Simulation summary

| crystal | case | theory | remark | fragmentation energy at 0 K [eV] |
|---|---|---|---|---|
| gas-phase dissociation TiMeF2⁻ → TiF2⁻ + CH3 | - | ωB97M-V//ωB97X-D3(BJ) | not checked against measurements; a ground state's spin is unsure | 2.55 |
| the gas-phase dissociation SnMe3(OiPr)⁻ → SnMe3 + OiPr⁻ | - | ωB97M-V//ωB97X-D3(BJ) | not checked against measurements; the ion is at best metastable | 1.53 |
| the gas-phase dissociation AlH(NMe2)2⁺ → Al(NMe2)2⁺ + H | - | ωB97M-V//ωB97X-D3(BJ) | not checked against measurements | 2.23 |
| the gas-phase dissociation AlCl(NEt2)⁺ → AlCl + NEt2⁺ (rearranged) | - | ωB97M-V//ωB97X-D3(BJ) | not checked against measurements | 0.44 |
| gas-phase dissociation SiMe(OH)2⁺ → Si(OH)2 + CH3⁺ | - | ωB97M-V//ωB97X-D3(BJ) | not checked against measurements | 5.13 |
| the gas-phase dissociation Ni(CO)2(thf)⁺ → Ni(CO)(thf)⁺ + CO | thf: tetrahydrofuran | ωB97M-V//ωB97X-D3(BJ) | not checked against measurements; far from the other functionals; the double hybrid and the other functionals disagree | 0.87 |
| the gas-phase dissociation SiMe3(OtBu)⁺ → SiMe3⁺ + OtBu | - | ωB97M-V//ωB97X-D3(BJ) | not checked against measurements | 2.18 |
| gas-phase dissociation InMe2(NHMe)⁺ → InMe2 + NHMe⁺ (rearranged) | - | ωB97M-V//ωB97X-D3(BJ) | not checked against measurements | 1.52 |
| the gas-phase dissociation WCl5(AsH3)⁻ → WCl4(AsH3) + Cl⁻ | - | ωB97M-V//ωB97X-D3(BJ) | not checked against measurements | 2.45 |
| the gas-phase dissociation AlH2(OMe)⁻ → AlH2 + OCH3⁻ | - | ωB97M-V//ωB97X-D3(BJ) | not checked against measurements | 3.50 |
| reaction Te(CF₃)₂⁺(g) → Te(CF₃)⁺(g) + CF₃(g) | - | ωB97M-V//ωB97X-D3(BJ) | not checked against measurements | 2.08 |
| the gas-phase dissociation GaCl3(py)⁺ → GaCl2(py) + Cl⁺ | py: pyridine | ωB97M-V//ωB97X-D3(BJ) | not checked against measurements | 7.75 |
| SiBr₂⁺ formation from gaseous SiFBr₂⁺ by neutral loss of F | - | ωB97M-V//ωB97X-D3(BJ) | not checked against measurements | 5.94 |
| reaction MoOS₂⁺(g, rearranged) → MoOS⁺(g) + S(g) | - | ωB97M-V//ωB97X-D3(BJ) | not checked against measurements; unsure, as CCSD(T) disagrees; spin-contaminated | 4.19 |
| the gas-phase dissociation HfCl2(OH)2⁻ → HfCl2(OH)⁻ + OH | - | ωB97M-V//ωB97X-D3(BJ) | not checked against measurements | 4.90 |
| gas-phase dissociation 1-C4H8⁺ → C2H5⁺ + C2H3 | parent molecule: 1-butene | ωB97M-V//ωB97X-D3(BJ) | not checked against measurements | 2.94 |